r²SCAN+SOC run on Y3GeTe2 (10-10) surface in P-3m1, film thickness 11.0 Å finished: density of states N(E) averaged over approximately EF ± 0.2 eV = 0.426 states/eV per atom
hybrid DFT (HSE06) run on Zr6C5O (010) surface in C2/m, film thickness 9.9 Å finished: density of states N(E) averaged over approximately EF ± 0.2 eV = 0.295 states/eV per atom
hybrid DFT (HSE06) run on CsCl-type SmTl finished: density of states N(E) averaged over approximately EF ± 0.2 eV = 2.831 states/eV per atom, degree of spin polarisation around EF = 83.37 %, largest local spin magnetic moment μ_spin = 5.743 μB
DFT (LDA) run on NbMo4SSe9 in Cm, two-dimensional crystal, 2L finished: density of states N(E) averaged over approximately EF ± 0.2 eV = 0.376 states/eV per atom
r²SCAN+SOC run on CaLaAuZn in F-43m finished: density of states N(E) averaged over approximately EF ± 0.2 eV = 0.628 states/eV per atom, ⟨vF⟩ = 4.091 10⁵ m/s
hybrid DFT (HSE06) run on SrAgCu2Sb2 in P-3m1 finished: density of states N(E) averaged over approximately EF ± 0.2 eV = 0.385 states/eV per atom
DFT (r2SCAN) run on TaCo2NiSi5, (11-20)-cut slab, slab thickness of about 8 Å, indexed in the ordered cell, Co atoms nearest the surface replaced with Ru finished: density of states N(E) averaged over approximately EF ± 0.2 eV = 0.457 states/eV per atom
r²SCAN+rVV10 run on CoCrP2 in Pmc21 finished: density of states N(E) averaged over approximately EF ± 0.2 eV = 0.302 states/eV per atom, degree of spin polarisation around EF = -32.40 %, largest local spin magnetic moment μ_spin = 1.449 μB
HSEsol run on MgHf5Ir6 (001) surface in Immm, film thickness 19.6 Å finished: density of states N(E) averaged over approximately EF ± 0.2 eV = 0.443 states/eV per atom
vdW-DF2 run on TaPd5Al4 in P4/mmm, (101) surface, 11.6 Å film finished: density of states N(E) averaged over approximately EF ± 0.2 eV = 0.548 states/eV per atom
LDA (VWN) run on Mo2Zn, (10-10)-cut slab, thickness ≈ 12 Å, indexed as {211} in the underlying cubic cell, W substituted for the outermost Mo finished: density of states N(E) averaged over approximately EF ± 0.2 eV = 0.755 states/eV per atom
r²SCAN+D3(BJ)-ATM run on YScCS in R3m finished: density of states N(E) averaged over approximately EF ± 0.2 eV = 0.024 states/eV per atom